First-principles data

Fe1 Ge2 Sc2 Zn4 (I4/mmm, no. 139) by LAK → magnetic moment 0.2 μB per atom
Mn2Co3Si (Cmmm) by SevenNet-0 (machine-learned potential) (remark: without LO-TO splitting) → highest zone-center phonon 359 cm⁻¹
Ge1 O8 Si1 Ti2 (I-4m2, no. 119) by DFT (r2SCAN) → onset of strong absorption (10 per μm) 3.491 eV, reflectance at 589 nm 17.82 %, refractive index at 589 nm 2.461, extinction coefficient at 589 nm 0.000, refractive index at 193 nm 1.786, extinction coefficient at 193 nm 1.438
Ga1 In2 N4 Sc1 (Cmmm, no. 65) by DFT (r2SCAN) → electron effective mass 0.16 electron masses